- WC-type niobium mononitride (P-6m2), neutral boron interstitial defect (B_i), 36-atom supercell at -0.8% equibiaxial strain parallel to (0001), N-rich growth conditions: DFT-r2SCAN E_f 4.71 eV